{"formula": "Mg₄O₃S", "sg": "I4̄2m", "case": "P = 12 GPa", "xc": "r2SCAN meta-GGA", "computed min. direct gap [eV]": 4.710}
{"formula": "ScTiW₄", "sg": "F4̄3m", "xc": "HSE06 hybrid DFT", "computed bandgap energy [eV]": 0.0}